Simulation summary

With r2SCAN, we obtain for SSr₃Te₂ (I4/mmm) an a-axis lattice constant of 4.619 Å, a c-axis lattice parameter of 19.42 Å, a density ρ of 4.408 g/cm3 and an average nearest-neighbor distance ⟨dNN⟩ of 3.148 Å.
Calculations on OS₇Sc₄ (Cm) with PBEsol yield a formation enthalpy of -1.7 eV per atom.
With r2SCAN, we obtain for Al₂GaMn (I4/mmm) a formation enthalpy of -0.2 eV per atom.
Calculations on Ca₂CdMgO₄ (R3m) with SevenNet-l3i5 (machine-learned potential) yield a cell volume per atom of 16 Å^3/atom.
With DD-r²SCANH, we obtain for GeSiC2 (P-4m2) (at 8 GPa) a calculated band-gap energy of 2.6 eV.
With PBEsol, we obtain for CdHgZn2S4 (I-42m) (on the lattice of MgHgZn2S4) (remark: doubtful) an ε(0) of 11.
Calculations on TiVMoRu (F-43m) with LDA yield a cell volume per atom of 14 Å^3/atom.
With r2SCAN, we obtain for SiSn₂Ti₆ (P6̄2m) a cell volume per atom of 18 Å^3/atom.
With r2SCAN, we obtain for Co₂GaRu (Fm3̄m) (in the unit cell of FeCo₂Ga) a D(E) averaged from about 0.2 eV below to about 0.2 eV above EF of 0.348 states/eV per atom, an average vF of 6.149 10⁵ m/s, a spin polarization near EF of 1.07 % and a largest local magnetic moment (spin contribution) of 1.645 Bohr magnetons.
Calculations on Li₆S₂Se (I4/mmm) ((001) in-plane biaxial strain of -0.75%) with r2SCAN yield a calculated smallest valence-to-conduction band gap at the same k-point of 3.940 eV.
Calculations on NbSbZr (I4/mmm) with r²SCAN+D3(BJ)+SOC yield a calculated band-gap energy of 0.0 eV.
With PBEsol, we obtain for Ba₂BiCaNa₃P₂ (Amm2) a formation enthalpy of -0.8 eV per atom.
Calculations on Ag₄AuPd₃Sc₄ (Imm2) with SevenNet-l3i5 (machine-learned potential) yield a cell volume per atom of 18 Å^3/atom.
Calculations on KNa₂S₃SbSe (Cm) with PBEsol yield an ε(0) of 10.
Calculations on CaMgO₆ScW (Cm) with HSE06 yield a D(E) averaged from about 0.2 eV below to about 0.2 eV above EF of 0.223 states/eV per atom.
Calculations on SbSr₂ (I4/mmm) with HSEsol yield a calculated band-gap energy of 0.0 eV.
With PBEsol, we obtain for CoNbSi (F4̄3m) (+4.5% strain applied along the [111] axis) a calculated band-gap energy of 0.8 eV.
Calculations on sinoite (disilicon dinitride oxide) ((100) in-plane biaxial strain of -1.6%) with evGW0@PBEsol yield a calculated smallest valence-to-conduction band gap at the same k-point of 7.428 eV.
Calculations on NiP₂Ta (P6₃/mmc) with SevenNet-l3i5 (machine-learned potential) (remark: without LO-TO splitting) yield a highest-frequency Γ mode without LO–TO splitting of 386 cm-1.
Calculations on NiSbTe (Pmn2₁) with PET-OMat-S (machine-learned potential) (remark: without LO-TO splitting) yield a highest-frequency Γ mode without LO–TO splitting of 206 cm-1.
Calculations on Al6PAs2Sb3 (P3m1) with HISS+SOC yield a calculated smallest valence-to-conduction band gap at the same k-point of 1.214 eV.
With PET-OMAD-S (machine-learned potential), we obtain for BiPtTe (Pmn2₁) (+2.4% strain applied along the [001] axis) (remark: without LO-TO splitting) a highest-frequency Γ mode without LO–TO splitting of 157 cm-1.
With LDA, we obtain for gamma-indium(II) selenide (R3m) ((0001) in-plane biaxial strain of +1.2%) a cell volume per atom of 29 Å^3/atom.
Calculations on AlB2-type vanadium diboride with mBEEF yield a D(E) averaged from about 0.4 eV below to about 0.4 eV above EF of 0.368 states/eV per atom.